Simulation summary

Within r2SCAN with HSE06 band edges, the Ga vacancy in ordered Ba0.5Ca0.5Ga2O4 in Imm2, no. 44 is found to have a (−/2−) level relative to the valence band maximum of 2.84 eV, a (−/2−) level's depth below the conduction band minimum of 2.08 eV, a (2−/3−) level relative to the valence band maximum of 3.16 eV and a (2−/3−) level's depth below the conduction band minimum of 1.76 eV.
Within HSE, Nd replacing Ge in orthorhombic germanium selenide (remark: 4f levels left out) is found to have a (+/0) level relative to the valence band maximum of 1.36 eV and a (+/0) level's depth below the conduction band minimum of 0.00 eV.
Within r2SCAN+rVV10 with HSE06 band edges, H in an interstitial position in AgInGeTe4 in I-4, no. 82 is found to have a (+/−) level relative to the valence band maximum of 0.84 eV and a (+/−) level's depth below the conduction band minimum of 0.51 eV.
Within r²SCAN, Ga replacing Sn complexed with Ga replacing Sn in alpha-tin monoxide in P4/nmm, no. 129 is found to have a (2+/0) level relative to the valence band maximum of 0.03 eV and a (0/2−) level relative to the valence band maximum of 0.36 eV.
Within HSE, Si on Ge's site next to a vacancy of Ge in rutile GeO2 in P42/mnm (remark: Si_Ge–v_Ge(+2) can rearrange into a lower defect; the host may rearrange around Si_Ge–v_Ge(0); Si_Ge–v_Ge can rearrange into a lower defect) is found to have a (2+/0) level relative to the valence band maximum of 0.11 eV and a (2+/0) level's depth below the conduction band minimum of 3.63 eV.
Within HSE, Li replacing Mg in inverse spinel magnesium orthostannate in Imma, no. 74 (Wyckoff 4e, x = 0, y = 0.25, z = 0.64) (remark: further charges may be stable) is found to have a (0/−) level relative to the valence band maximum of 0.98 eV and a (0/−) level's depth below the conduction band minimum of 3.50 eV.
Within PBE0, C replacing Al complexed with H in an interstitial position in alpha-alumina (remark: C_Al–H_i(-4) can rearrange into a lower defect; some electrons of C_Al–H_i(-4) may be the host's own; C_Al–H_i(-4) may not be converged; the host may rearrange around C_Al–H_i(-3)) is found to have a (3−/4−) level relative to the valence band maximum of 7.73 eV.
Within r2SCAN with HSE06 band edges, Mn replacing Zn in Zn4V2O9 in P2_1, no. 4 (site 2a: 0.28 0.7 0.39) is found to have a (+/0) level relative to the valence band maximum of 2.04 eV and a (+/0) level's depth below the conduction band minimum of 1.95 eV.
Within r2SCAN+rVV10 with HSE06 band edges, Al on Be's site in Zn3BeTe4 in P-43m is found to have a (+/−) level relative to the valence band maximum of 2.27 eV and a (+/−) level's depth below the conduction band minimum of 0.50 eV.
Within DD-RSH-CAM, the O vacancy in K4Er3ScO8 in R-3m, no. 166 (Wyckoff position 18h (0.16, 0.84, 0.56)) (remark: further charges may be stable; 4f levels left out) is found to have a (2+/+) level relative to the valence band maximum of 3.84 eV, a (2+/+) level's depth below the conduction band minimum of 3.47 eV, a (+/0) level relative to the valence band maximum of 5.38 eV and a (+/0) level's depth below the conduction band minimum of 1.93 eV.
Interstitial O in dolomite-type MgSn(BO3)2 was studied in HSE, where its (+/0) level relative to the valence band maximum equals 0.67 eV, its (+/0) level's depth below the conduction band minimum equals 5.17 eV, its (0/2−) level relative to the valence band maximum equals 3.65 eV and its (0/2−) level's depth below the conduction band minimum equals 2.19 eV.
Within DD-RSH-CAM, Si replacing P in skutterudite iridium triphosphide in Im-3, no. 204 is found to have a (0/−) level relative to the valence band maximum of 0.00 eV and a (0/−) level's depth below the conduction band minimum of 0.51 eV.
B replacing Al complexed with the N vacancy in wurtzite aluminum nitride was studied in PBE0 (remark: B_Al–v_N(-3) can rearrange into a lower defect; B_Al–v_N can rearrange into a lower defect), where its (−/3−) level relative to the valence band maximum equals 5.89 eV.
Within r2SCAN with HSE06 band edges, interstitial Si in spurrite (Ca5Si2O8(CO3)) (remark: further charges may be stable) is found to have a (4+/2+) level relative to the valence band maximum of 2.09 eV, a (4+/2+) level's depth below the conduction band minimum of 4.31 eV, a (2+/0) level relative to the valence band maximum of 3.67 eV and a (2+/0) level's depth below the conduction band minimum of 2.73 eV.
Gd replacing Ca in anhydrite II (calcium sulfate) was studied in HSE (remark: 4f levels left out), where its (+/−) level relative to the valence band maximum equals 5.47 eV, its (+/−) level's depth below the conduction band minimum equals 2.62 eV, its (−/3−) level relative to the valence band maximum equals 6.27 eV and its (−/3−) level's depth below the conduction band minimum equals 1.82 eV.
Within HSE, interstitial H in Zn2MoO4(TeO3) in P21 (remark: further charges may be stable) is found to have a (+/−) level relative to the valence band maximum of 3.99 eV and a (+/−) level's depth below the conduction band minimum of 0.80 eV.
Interstitial Ti in Si2ON2 in Cmc21 was studied in HSE, where its (0/−) level relative to the valence band maximum equals 5.12 eV and its (0/−) level's depth below the conduction band minimum equals 1.47 eV.
Sn on Sb's site in BaSbO(BO3) in Pnma was studied in HSE, where its (+/−) level relative to the valence band maximum equals 1.74 eV and its (+/−) level's depth below the conduction band minimum equals 3.10 eV.
Within r2SCAN with HSE06 band edges, interstitial O in LiNbO3-type magnesium titanate in R3c, no. 161 (remark: further charges may be stable) is found to have a (3+/+) level relative to the valence band maximum of 0.96 eV, a (3+/+) level's depth below the conduction band minimum of 4.15 eV, a (+/0) level relative to the valence band maximum of 1.52 eV, a (+/0) level's depth below the conduction band minimum of 3.59 eV, a (0/2−) level relative to the valence band maximum of 2.97 eV and a (0/2−) level's depth below the conduction band minimum of 2.14 eV.
Within r2SCAN with HSE06 band edges, P on Si's site in BaSi4O9 in P321 (site 6g at 0.15 0.66 0.41) is found to have a (+/−) level relative to the valence band maximum of 5.00 eV and a (+/−) level's depth below the conduction band minimum of 1.46 eV.
Interstitial O in perovskite yttrium scandate was studied in r2SCAN with HSE06 band edges, where its (+/0) level relative to the valence band maximum equals 0.70 eV, its (+/0) level's depth below the conduction band minimum equals 5.63 eV, its (0/2−) level relative to the valence band maximum equals 2.41 eV and its (0/2−) level's depth below the conduction band minimum equals 3.92 eV.
Within HSE, Zr replacing La in LaCuHf2N4 in Cmcm, no. 63 (remark: further charges may be stable) is found to have a (+/0) level relative to the valence band maximum of 1.01 eV and a (+/0) level's depth below the conduction band minimum of 0.00 eV.
Within HSE, Se on Ga's site in Ga5P3Se3 in Pmm2 (site 2h at 0.5 0.16 0.5) (remark: further charges may be stable) is found to have a (+/0) level relative to the valence band maximum of 0.18 eV, a (+/0) level's depth below the conduction band minimum of 1.41 eV, a (0/−) level relative to the valence band maximum of 0.35 eV and a (0/−) level's depth below the conduction band minimum of 1.24 eV.
Within HSE, Al on Ge's site in Sn7GeO16 in Immm (remark: further charges may be stable) is found to have a (0/−) level relative to the valence band maximum of 0.64 eV and a (0/−) level's depth below the conduction band minimum of 2.20 eV.
Mg replacing In in ordered In0.75Al0.25Sb in P-43m, no. 215 was studied in HSE, where its (0/−) level relative to the valence band maximum equals 0.02 eV and its (0/−) level's depth below the conduction band minimum equals 0.81 eV.
Within HSE, Zr on Lu's site in Lu2Mo3O12 in Pbcn (remark: further charges may be stable) is found to have a (+/0) level relative to the valence band maximum of 4.94 eV and a (+/0) level's depth below the conduction band minimum of 0.54 eV.
P replacing S in TlI-type tin monosulfide was studied in HSE (remark: By its imaginary polar vibration the perfect crystal would distort at 0 K, and these numbers are for the undistorted form), where its (0/−) level relative to the valence band maximum equals 0.00 eV and its (0/−) level's depth below the conduction band minimum equals 0.56 eV.
C replacing O in 2H delafossite copper indium oxide was studied in HSE, where its (0/−) level relative to the valence band maximum equals 1.09 eV and its (0/−) level's depth below the conduction band minimum equals 0.60 eV.
Ca replacing Y complexed with the Y vacancy in bixbyite yttrium oxide was studied in r²SCAN (remark: Ca_Y–v_Y(-4) may not be converged), where its (3−/4−) level relative to the valence band maximum equals 1.49 eV.
Within DD-RSH-CAM, O vacancy in KNa2O(OH) in I4mm (site 2a at 0 0 0.36) (remark: further charges may be stable) is found to have a (2+/+) level relative to the valence band maximum of 3.15 eV, a (2+/+) level's depth below the conduction band minimum of 2.99 eV, a (+/0) level relative to the valence band maximum of 4.20 eV and a (+/0) level's depth below the conduction band minimum of 1.94 eV.
H in an interstitial position in K3AlP2 in P-1, no. 2 was studied in r2SCAN+rVV10 with HSE06 band edges (remark: further charges may be stable), where its (+/−) level relative to the valence band maximum equals 0.54 eV and its (+/−) level's depth below the conduction band minimum equals 0.87 eV.
Within r2SCAN+rVV10 with HSE06 band edges, vanadium replacing Mo in ordered MoSe1.5S0.5 in P3m1, no. 156 (site 1a: 0 0 0) is found to have a (0/−) level relative to the valence band maximum of 0.09 eV and a (0/−) level's depth below the conduction band minimum of 1.13 eV.